First-principles data

compound & symmetry & system & method & result \\
\hline
W$_{3}$Rh$_{5}$ & Amm2, no. 38 & Re-on-W substitution (site 1 of 3), site fraction 1/12 & SevenNet-0 (machine-learned potential) & substitution energy 0.34 eV \\
Pt4Si & P4/nmm & (100) surface, 7.9 Å film & r2SCAN+D3(BJ) & surface energy 2.29 J/m² \\
FeCo$_{2}$Ga & P4/mmm, no. 123 & neutral Ga-on-Co antisite defect, 32-atom simulation cell & r2SCAN & density of states within about 0.4 eV of the Fermi level 0.383 states/eV per atom; spin polarisation near the Fermi level -13.24 %; net spin moment of the cell 41.85 μB; largest spin moment on one atom 3.032 μB \\
Cs$_{2}$HfBrI$_{5}$ & I4mm, no. 107 & neutral interstitial Hf, 36-atom simulation cell & PBEsol & net spin moment of the cell 2 μB; largest spin moment on one atom 0.577 μB \\